{"formula": "orthorhombic CoGa2", "sg": "Cmcm", "xc": "GGA-PBEsol", "V/N [Å³ per atom]": 13.3}
{"formula": "monoclinic Cd4HgSeTe4", "sg": "Cm", "case": "v(Te)⁰ (next to 4 Cd), pure-element reservoirs, 30-atom supercell", "xc": "HSE", "remark": "doubtful: it includes the strain energy of another functional's geometry", "ΔE_f [eV]": 2.94}
{"formula": "orthorhombic IrNb8(001) slab", "sg": "Fmmm", "case": "slab thickness = 13.7 Å", "xc": "r2SCAN+SOC", "work function [eV]": 4.58}
{"formula": "Ge2Sb4Se3Te5", "sg": "Cm", "case": "As substituting for Te (site 5 of 5), 1 in 15", "xc": "r2SCAN+rVV10", "unit cell dimension a [Å]": 7.145, "cell parameter along the b axis [Å]": 4.143, "c lattice constant [Å]": 27.23, "⟨d⟩ from the doped site to its 6 NNs [Å]": 3.009, "volume change per atom [%]": -1.579}